{"formula": "hexagonal PtZrGe", "sg": "P63mc", "xc": "PET-OMAD-S (machine-learned potential)", "lowest zone-centre optic mode frequency (negative when imaginary) [cm^-1]": 85.15}
{"formula": "tetragonal PdCs2H4", "sg": "P42/mnm", "case": "+2.4% uniaxial strain along [001]", "xc": "r²SCAN", "lowest zone-centre optic mode frequency (negative when imaginary) [cm^-1]": 31.90, "orientationally averaged electronic relative permittivity εr,∞": 2.767, "mean long-wavelength refractive index": 1.663, "extraordinary minus ordinary refractive index": 0.018}
{"formula": "tetragonal InCuSn2", "sg": "P4/mmm", "case": "on the lattice of Ag2CuIn", "xc": "PET-OMat-S (machine-learned potential)", "lowest zone-centre optic mode frequency (negative when imaginary) [cm^-1]": 56.55}
{"formula": "cubic Ni4PtZr", "sg": "F-43m", "case": "at 5 GPa", "xc": "GGA-PBEsol", "lowest zone-centre optic mode frequency (negative when imaginary) [cm^-1]": 128.8}
{"formula": "tetragonal AlTi2NbB", "sg": "P4/mmm", "xc": "r²SCAN", "lowest zone-centre optic mode frequency (negative when imaginary) [cm^-1]": 168.2}
{"formula": "InGa4Sb5", "sg": "R3m", "case": "+2.4% biaxial strain in the (0001) plane, other dimensions held", "xc": "r²SCAN", "lowest zone-centre optic mode frequency (negative when imaginary) [cm^-1]": 31.23}
{"formula": "TlPS2TeSe", "sg": "P1", "xc": "r²SCAN", "lowest zone-centre optic mode frequency (negative when imaginary) [cm^-1]": 45.86}
{"formula": "monoclinic BSH", "sg": "P21/m", "xc": "rVV10", "lowest zone-centre optic mode frequency (negative when imaginary) [cm^-1]": 57.89}
{"formula": "rhombohedral InSc2N", "sg": "R-3m", "xc": "HISS", "lowest zone-centre optic mode frequency (negative when imaginary) [cm^-1]": 106.5}
{"formula": "orthorhombic Li2KF3", "sg": "Immm", "xc": "PET-MAD-S 1.6+D3(BJ) (machine-learned potential)", "lowest zone-centre optic mode frequency (negative when imaginary) [cm^-1]": 137.8, "orientation-averaged phonon thermal conductivity at 300 K [W/mK]": 4.225, "κl,avg (300 K, no isotope scattering) [W/mK]": 4.252}
{"formula": "C4N6", "sg": "Cmce", "xc": "r²SCAN+D3(BJ)", "lowest zone-centre optic mode frequency (negative when imaginary) [cm^-1]": 66.10}
{"formula": "orthorhombic Pt6VTa", "sg": "Cmmm", "case": "+0.8% biaxial strain in the (001) plane", "xc": "GGA-PBEsol", "lowest zone-centre optic mode frequency (negative when imaginary) [cm^-1]": 56.63}
{"formula": "Ca2RhCuGa", "sg": "Imm2", "case": "at 1.5 GPa", "xc": "PET-OMat-S (machine-learned potential)", "lowest zone-centre optic mode frequency (negative when imaginary) [cm^-1]": 101.9}
{"formula": "tetragonal InCuBe2S4", "sg": "I-42m", "xc": "r²SCAN+D4", "lowest zone-centre optic mode frequency (negative when imaginary) [cm^-1]": 110.7, "orientationally averaged electronic relative permittivity εr,∞": 6.129, "mean long-wavelength refractive index": 2.476, "extraordinary minus ordinary refractive index": 0.059}
{"formula": "L12-ordered CoNi3", "case": "+2.4% biaxial strain in the (001) plane, other dimensions held", "xc": "MEAM (force field)", "lowest zone-centre optic mode frequency (negative when imaginary) [cm^-1]": 198.2}
{"formula": "monoclinic AuAgCl4", "sg": "C2/c", "case": "-1% biaxial strain in the (001) plane", "xc": "r²SCAN+D3(BJ)", "lowest zone-centre optic mode frequency (negative when imaginary) [cm^-1]": 26.46}
{"formula": "rhombohedral SnLi2I6", "sg": "R-3", "xc": "rVV10", "lowest zone-centre optic mode frequency (negative when imaginary) [cm^-1]": 50.99}
{"formula": "Ba2TcH7", "sg": "Cm", "case": "+4.5% shear strain between [001] and [010]", "xc": "r²SCAN", "remark": "doubtful: the cell may not be fully relaxed", "lowest zone-centre optic mode frequency (negative when imaginary) [cm^-1]": 48.08}
{"formula": "Zr2CO", "sg": "R3m", "xc": "PET-OMAD-S (machine-learned potential)", "lowest zone-centre optic mode frequency (negative when imaginary) [cm^-1]": 163.7}
{"formula": "trigonal W2TiCN2", "sg": "P3m1", "xc": "GGA-PBEsol", "lowest zone-centre optic mode frequency (negative when imaginary) [cm^-1]": 121.6}
{"formula": "CdPtSn2O6", "sg": "Cmmm", "xc": "MACE-MPA-0 (machine-learned potential)", "lowest zone-centre optic mode frequency (negative when imaginary) [cm^-1]": 54.39}
{"formula": "hexagonal BN", "case": "-1.5% uniaxial strain along [1-100]", "xc": "r²SCAN+rVV10", "lowest zone-centre optic mode frequency (negative when imaginary) [cm^-1]": 50.48}
{"formula": "ZnCdAt4", "sg": "P2221", "xc": "GGA-PBEsol", "lowest zone-centre optic mode frequency (negative when imaginary) [cm^-1]": 17.28}
{"formula": "rhombohedral ZnCo3Ca2", "sg": "R-3m", "xc": "GGA-PBEsol", "lowest zone-centre optic mode frequency (negative when imaginary) [cm^-1]": 108.6}